PBEsol ΔSCF on r²SCAN+rVV10 geometries run on bare (110) face of RuAl, surface Ru atom (bonded to 6 Al and 4 Ru, and to N of the adsorbate; 0.2 Å above the adsorbate-free surface's top heavy atom) beside reacted SiMe3(NHSiMe3) (split into C5H16NSi2 (on Ru) and CH3 (on Ru)), adsorbed at a surface density of 1.00 × 10¹⁴ per cm² (remark: its lab check passed, but had no case like this; its calibration, in a metal, may not carry over; other products may be lower) finished: Ru 3d5/2 core-level binding energy (CLBE, Fermi-level reference, aligned to one measured peak) = 278.91 eV
RPBE ΔSCF on r²SCAN+rVV10 geometries run on bare Ru(0001), surface Ru atom (bonded to 9 Ru, and to N of the adsorbate; 0.1 Å above the adsorbate-free surface's top heavy atom) beside intact adsorbed HNMe2, coverage 0.99 per nm² (remark: its lab check passed, but had no case like this) finished: Ru 3d5/2 core-level binding energy (CLBE, Fermi-level reference, aligned to one measured peak) = 279.83 eV, Ru 3d5/2 CLS relative to the substrate component = -0.17 eV